beryllium–mercury neutral-atom pair in isolation, lowest state found, referenced to the free atoms | scalar-relativistic Hartree-Fock (remark: not checked against measurements) | interaction energy (0.45 Å apart) 722.9 eV | interaction energy (0.5 Å apart) 534.5 eV | interaction energy (0.6 Å apart) 311.4 eV | interaction energy (0.7 Å apart) 191.7 eV | interaction energy (0.8 Å apart) 119.5 eV | interaction energy (0.9 Å apart) 75.05 eV
an isolated pair of neutral O and Tc atoms, lowest electronic state found, relative to the separate atoms | scalar-relativistic CCSD(T) (remark: not checked against measurements) | interaction energy (0.3 Å apart) 2699.7 eV | interaction energy (0.35 Å apart) 1831.7 eV | interaction energy (0.4 Å apart) 1290.8 eV | interaction energy (0.45 Å apart) 939.1 eV | interaction energy (0.5 Å apart) 697.3 eV | interaction energy (0.6 Å apart) 386.2 eV
beryllium–platinum neutral-atom pair in isolation, lowest state found, referenced to the free atoms | scalar-relativistic r2SCAN (remark: not checked against measurements) | interaction energy (0.15 Å apart) 9053.3 eV | interaction energy (0.2 Å apart) 4996.4 eV | interaction energy (0.25 Å apart) 3059.7 eV | interaction energy (0.3 Å apart) 2009.6 eV | interaction energy (0.35 Å apart) 1370.1 eV | interaction energy (0.4 Å apart) 956.5 eV
an isolated pair of neutral Ru and Sb atoms, lowest electronic state found, relative to the separate atoms | scalar-relativistic PBE0 (remark: not checked against measurements) | interaction energy (1.4 Å apart) 45.13 eV | interaction energy (1.5 Å apart) 28.39 eV | interaction energy (1.6 Å apart) 17.37 eV | interaction energy (1.8 Å apart) 5.216 eV | interaction energy (2 Å apart) 0.204 eV | interaction energy (2.2 Å apart) -1.514 eV
hydrogen–boron neutral-atom pair in isolation, lowest state found, referenced to the free atoms | scalar-relativistic ωB97M-V (remark: not checked against measurements) | interaction energy (0.6 Å apart) 10.82 eV | interaction energy (0.7 Å apart) 4.212 eV | interaction energy (0.8 Å apart) 0.394 eV | interaction energy (0.9 Å apart) -1.770 eV | interaction energy (1 Å apart) -2.938 eV
zirconium–tellurium neutral-atom pair in isolation, lowest state found, referenced to the free atoms | scalar-relativistic LDA (remark: not checked against measurements) | interaction energy (2.4 Å apart) -5.390 eV
carbon–iridium neutral-atom pair in isolation, lowest state found, referenced to the free atoms | scalar-relativistic PBE0 (remark: not checked against measurements; lacks spin-orbit coupling, which matters here) | interaction energy (1.4 Å apart) -4.525 eV
an isolated pair of neutral Li and Pd atoms, lowest electronic state found, relative to the separate atoms | scalar-relativistic r2SCAN (remark: not checked against measurements) | interaction energy (0.1 Å apart) 9309.6 eV | interaction energy (0.125 Å apart) 6410.2 eV | interaction energy (0.15 Å apart) 4643.8 eV | interaction energy (0.2 Å apart) 2733.4 eV | interaction energy (0.25 Å apart) 1772.1 eV | interaction energy (0.3 Å apart) 1193.2 eV
lithium–mercury neutral-atom pair in isolation, lowest state found, referenced to the free atoms | scalar-relativistic LDA (remark: not checked against measurements) | interaction energy (2.6 Å apart) -0.314 eV
sodium–potassium neutral-atom pair in isolation, lowest state found, referenced to the free atoms | scalar-relativistic PBE0 (remark: not checked against measurements) | interaction energy (2.6 Å apart) -0.019 eV | interaction energy (2.8 Å apart) -0.278 eV
an isolated pair of neutral Ni and Se atoms, lowest electronic state found, relative to the separate atoms | scalar-relativistic ωB97M-V (remark: not checked against measurements) | interaction energy (0.6 Å apart) 836.6 eV | interaction energy (0.7 Å apart) 483.6 eV | interaction energy (0.8 Å apart) 285.1 eV | interaction energy (0.9 Å apart) 165.5 eV | interaction energy (1 Å apart) 97.47 eV | interaction energy (1.1 Å apart) 58.84 eV
carbon–chromium neutral-atom pair in isolation, lowest state found, referenced to the free atoms | scalar-relativistic r2SCAN (remark: not checked against measurements) | interaction energy (0.1 Å apart) 10411.3 eV | interaction energy (0.125 Å apart) 7285.3 eV | interaction energy (0.15 Å apart) 5341.8 eV | interaction energy (0.2 Å apart) 3100.1 eV | interaction energy (0.25 Å apart) 1922.3 eV | interaction energy (0.3 Å apart) 1261.2 eV
single gas-phase pair of neutral Al atoms, lowest state found, referenced to the free atoms | scalar-relativistic r2SCAN (remark: not checked against measurements) | interaction energy (1.4 Å apart) 12.49 eV | interaction energy (1.5 Å apart) 8.623 eV | interaction energy (1.6 Å apart) 5.639 eV | interaction energy (1.8 Å apart) 1.666 eV | interaction energy (2 Å apart) -0.420 eV | interaction energy (2.2 Å apart) -1.361 eV
iron–thallium neutral-atom pair in isolation, lowest state found, referenced to the free atoms | scalar-relativistic LDA (remark: not checked against measurements; lacks spin-orbit coupling, which matters here) | interaction energy (1 Å apart) 177.6 eV | interaction energy (1.1 Å apart) 114.7 eV | interaction energy (1.2 Å apart) 74.92 eV | interaction energy (1.3 Å apart) 48.36 eV | interaction energy (1.4 Å apart) 31.06 eV | interaction energy (1.5 Å apart) 19.37 eV
an isolated pair of neutral V and Nb atoms, lowest electronic state found, relative to the separate atoms | scalar-relativistic MP2 (remark: not checked against measurements) | interaction energy (0.35 Å apart) 4351.3 eV | interaction energy (0.4 Å apart) 3009.9 eV | interaction energy (0.45 Å apart) 2159.4 eV | interaction energy (0.5 Å apart) 1584.6 eV | interaction energy (0.6 Å apart) 897.0 eV | interaction energy (0.8 Å apart) 293.5 eV
neon–nickel neutral-atom pair in isolation, lowest state found, referenced to the free atoms | scalar-relativistic ωB97M-V (remark: not checked against measurements) | interaction energy (0.45 Å apart) 745.7 eV | interaction energy (0.5 Å apart) 536.8 eV | interaction energy (0.6 Å apart) 298.1 eV | interaction energy (0.7 Å apart) 177.9 eV | interaction energy (0.8 Å apart) 109.9 eV | interaction energy (0.9 Å apart) 67.66 eV
niobium–antimony neutral-atom pair in isolation, lowest state found, referenced to the free atoms | scalar-relativistic ωB97M-V (remark: not checked against measurements) | interaction energy (0.35 Å apart) 8269.1 eV | interaction energy (0.4 Å apart) 5669.8 eV | interaction energy (0.45 Å apart) 4054.3 eV | interaction energy (0.5 Å apart) 3008.6 eV | interaction energy (0.6 Å apart) 1735.9 eV | interaction energy (0.7 Å apart) 1016.2 eV
argon–cadmium neutral-atom pair in isolation, lowest state found, referenced to the free atoms | scalar-relativistic ωB97M-V (remark: not checked against measurements) | interaction energy (0.25 Å apart) 9074.6 eV | interaction energy (0.3 Å apart) 6063.1 eV | interaction energy (0.35 Å apart) 4140.5 eV | interaction energy (0.4 Å apart) 2897.0 eV | interaction energy (0.5 Å apart) 1558.5 eV | interaction energy (0.6 Å apart) 917.1 eV
strontium–tungsten neutral-atom pair in isolation, lowest state found, referenced to the free atoms | scalar-relativistic r2SCAN (remark: not checked against measurements) | interaction energy (0.35 Å apart) 9518.3 eV | interaction energy (0.4 Å apart) 6531.8 eV | interaction energy (0.45 Å apart) 4603.6 eV | interaction energy (0.5 Å apart) 3273.0 eV | interaction energy (0.6 Å apart) 1714.8 eV | interaction energy (0.7 Å apart) 974.1 eV
rhenium–platinum neutral-atom pair in isolation, lowest state found, referenced to the free atoms | scalar-relativistic r2SCAN (remark: not checked against measurements; lacks spin-orbit coupling, which matters here) | interaction energy (1.1 Å apart) 185.0 eV | interaction energy (1.2 Å apart) 113.0 eV | interaction energy (1.3 Å apart) 68.69 eV | interaction energy (1.4 Å apart) 40.95 eV | interaction energy (1.5 Å apart) 23.68 eV | interaction energy (1.6 Å apart) 12.97 eV
magnesium–yttrium neutral-atom pair in isolation, lowest state found, referenced to the free atoms | scalar-relativistic PBE0 (remark: not checked against measurements) | interaction energy (1.8 Å apart) 6.705 eV | interaction energy (2 Å apart) 3.673 eV | interaction energy (2.2 Å apart) 1.887 eV | interaction energy (2.4 Å apart) 0.853 eV | interaction energy (2.6 Å apart) 0.310 eV | interaction energy (2.8 Å apart) 0.081 eV
an isolated pair of neutral Be and Ne atoms, lowest electronic state found, relative to the separate atoms | scalar-relativistic r2SCAN (remark: not checked against measurements) | interaction energy (2 Å apart) 0.597 eV | interaction energy (2.2 Å apart) 0.383 eV | interaction energy (2.4 Å apart) 0.233 eV | interaction energy (2.6 Å apart) 0.135 eV | interaction energy (2.8 Å apart) 0.074 eV | interaction energy (3 Å apart) 0.038 eV
magnesium–tungsten neutral-atom pair in isolation, lowest state found, referenced to the free atoms | scalar-relativistic r2SCAN (remark: not checked against measurements; lacks spin-orbit coupling, which matters here) | interaction energy (1.5 Å apart) 15.12 eV | interaction energy (1.6 Å apart) 10.95 eV | interaction energy (1.8 Å apart) 5.519 eV | interaction energy (2 Å apart) 2.301 eV | interaction energy (2.2 Å apart) 0.551 eV | interaction energy (2.4 Å apart) -0.335 eV
an isolated pair of neutral Mo and Pb atoms, lowest electronic state found, relative to the separate atoms | scalar-relativistic r2SCAN (remark: not checked against measurements) | interaction energy (0.9 Å apart) 463.0 eV | interaction energy (1 Å apart) 293.2 eV